DFT results

[r²SCAN] Y4B3 (yttrium boride) (space group Cmcm): formation energy = -0.36 eV per atom
[r²SCAN] Mg6As (magnesium arsenide) (space group P-1): formation energy = -0.22 eV per atom
[r²SCAN] Zr5B4 (zirconium boride) (space group R-3m): formation energy = -0.69 eV per atom
[r²SCAN] Er-Mn-Al compound Er2MnAl3 (space group R-3m): formation energy = -0.52 eV per atom
[r²SCAN] Ba2Ag4O3 (barium silver oxide) (space group Cmcm): formation energy = -1.26 eV per atom
[r²SCAN] ThFe2AlC (thorium iron aluminum carbide) (space group Cmcm): formation energy = -0.23 eV per atom
[r²SCAN] Ti6MnGe (titanium manganese germanide) (space group Pmmn): formation energy = -0.23 eV per atom
[r²SCAN+rVV10] Sn2SiO6 (space group P21): formation energy = -2.25 eV per atom
[r²SCAN] BaFeSn (space group P-1): formation energy = -0.49 eV per atom
[r²SCAN] CaBe4CN2 (space group Amm2): formation energy = -0.87 eV per atom
[r²SCAN] YCo2ScO6 (yttrium cobalt scandium oxide) (space group P31m): formation energy = -2.47 eV per atom
[r²SCAN] Ca3N2 (calcium nitride) (space group I4/m): formation energy = -0.79 eV per atom [measured: Ca3N2 (Ia-3): formation enthalpy -439.3 kJ/mol, or -0.9106 eV/atom (single crystal, 298 K)]